{"formula": "Hf2AuGa3", "sg": "Cm", "xc": "r2SCAN", "interband ε2 (0.5 eV)": 50, "interband ε2 (0.75 eV)": 50, "interband ε2 (1 eV)": 35, "interband ε2 (1.25 eV)": 26, "interband ε2 (1.5 eV)": 21, "interband ε2 (2 eV)": 20}